1. C14 Laves phase TaV2: r2SCAN mass density 10.51 g cm⁻³, energy above the convex hull of competing phases -70 meV atom⁻¹, crystal binding energy relative to isolated atoms 5.87 eV/atom, total DOS at the Fermi energy 0.74 per eV per atom
2. InGa2N3 (P63mc): r2SCAN K_0 170 GPa
3. Hf12Zr24C36O (P2/m), NM calculation: r2SCAN formation energy from the elements -1.03 eV/atom
4. BiCu2O4 (I41/a), neutral vacancy on the O sublattice, O-rich conditions: r2SCAN defect formation enthalpy ΔH_f 1.91 eV
5. Mg2RhCu3 (R-3m), (21-31) slab: r²SCAN+rVV10 WF 4.02 eV
6. PrMg3Ni (Cmmm), (010) surface: the study of a molecule's splitting in DFT (r²SCAN, on a path from the gas that only a learned potential relaxed) (remark: on (010)) r²SCAN barrier height E_b for dissociative chemisorption of gaseous H2 0 eV
7. A-La2O3: r2SCAN optical dielectric constant calculated with r2SCAN 4.45 [lab value: electronic permittivity 4 (from refractive index squared)]
8. TaBe2 (Fd-3m): r2SCAN theoretical band-gap energy 0.00 eV